Calculated properties

We ran HSE06 on RbLiHg2F8 (P-1, #2) and found that its theoretical band gap is 2.22 eV.

We ran HSE06 on LaPt2SnSb (P4/nmm) and found that its theoretical band gap is 0.00 eV.

We ran r2SCAN+rVV10 on C10H11ClN3O4P (P-1, #2) and found that its theoretical band gap is 2.81 eV.

When PaTa3O10 (Fddd) is calculated with r2SCAN, the theoretical band gap is 3.39 eV.

We ran HSE06 on RbLiY2O4 (Cmcm, #63) and found that its theoretical band gap is 5.15 eV.

When Rh2Pt8Zn (C2/m, #12) is calculated with r2SCAN, the theoretical band gap is 0.00 eV.

When C8H7Co2O6P (Cc, #9) is calculated with HSE06, the theoretical band gap is 3.77 eV.

We ran r2SCAN on Sr3La2Ge4 (P21/c, #14) and found that its theoretical band gap is 0.47 eV.